Simulation summary

KLi2P (space group Pmmn, No. 59) by the Wannier-Mott model (on r²SCAN's masses and permittivity) → calculated exciton binding energy included in the optical gap 0.11 eV
BaMgAsH (space group P3m1, No. 156) by the Wannier-Mott model (on r²SCAN's masses and permittivity) → calculated exciton binding energy included in the optical gap 0.07 eV